Simulation summary

the reaction CH3CH2OH* → CH3CH2O* + H* on Mo(110) precovered with 2.7 CH2CHCH2 per nm² (1.12 nm² cell) was studied in r2SCAN+rVV10//rev-vdW-DF2 (remark: the same calculation in rev-vdW-DF2 missed its lab check on clean surfaces' barriers; any barrier to entering the layer is left out), where its energy of the transition state relative to the gas-phase reactant equals -0.56 eV.
(CH₃)₃CNH₂* dissociation to CH₃C(CH₂)(CH₃)NH₂* and H* on the Rh(111) surface at a Cp precoverage of 1.9 nm⁻² (1.57 nm² cell) was studied in rev-vdW-DF2 (remark: this method missed its lab check on clean surfaces' barriers; any barrier to entering the layer is left out), where its energy of the transition state relative to the gas-phase reactant equals -0.46 eV.
the reaction (CH3)3CNH2* → CH3C(CH2)(CH3)NH2* + H* on Ru(0001) precovered with 1.3 cod per nm² (1.59 nm² cell, cod: 1,5-cyclooctadiene) was studied in RPBE//rev-vdW-DF2 (remark: any barrier to entering the layer is left out), where its energy of the transition state relative to the gas-phase reactant equals 0.93 eV.
the reaction Ru(chd)(CO)3* → Ru(chd)(CO)2* + CO* on Al-terminated RuAl(100) precovered with 14.9 Al per nm² (1.61 nm² cell, chd: 1,3-cyclohexadiene) was studied in r2SCAN+rVV10//rev-vdW-DF2 (remark: the same calculation in rev-vdW-DF2 missed its lab check on clean surfaces' barriers; the saddle has no imaginary mode on a rigid slab; the layer is metastable; the top lies below the separated reactants or products), where its energy of the transition state relative to the gas-phase reactant equals -1.38 eV.
Within optB88-vdW//rev-vdW-DF2, SiI₂* → SiI* + I* on the Si-terminated (10-11) surface of hexagonal MoSi₂ (remark: the same calculation in rev-vdW-DF2 missed its lab check) is found to have an energy of the transition state relative to the gas-phase reactant of -2.47 eV.
Within optB88-vdW//rev-vdW-DF2, the reaction Al(N(CH3)2)3* → Al(N(CH3)2)2* + N(CH3)2* on Al/Ni-terminated NiAl(110) precovered with 3.7 PF3 per nm² (1.64 nm² cell) (remark: the same calculation in rev-vdW-DF2 missed its lab check on clean surfaces' barriers) is found to have an energy of the transition state relative to the gas-phase reactant of -0.70 eV and an energy of the transition state less that on the clean surface, both relative to the gas of 1.28 eV.
the reaction Ni(EtCp)2* → Ni(cyclo[C(CHCH3)CHCHCHCH])(EtCp)* + H* on Ni/Si-terminated NiSi(111) precovered with 7.8 Ni per nm² (1.54 nm² cell) was studied in optB88-vdW//rev-vdW-DF2 (remark: the same calculation in rev-vdW-DF2 missed its lab check on clean surfaces' barriers), where its energy of the transition state relative to the gas-phase reactant equals -1.94 eV.
dissociation of adsorbed SiHCl₃ into SiCl₃* and H* on Si-terminated NbSi₂(10-12) bearing 3.9 N(CH₃)₂ per nm² (1.53 nm² cell) was studied in RPBE//rev-vdW-DF2 (remark: the surface itself rearranges; the barrier may be too low, as DFT didn't follow the whole path), where its energy of the transition state relative to the gas-phase reactant equals 1.66 eV.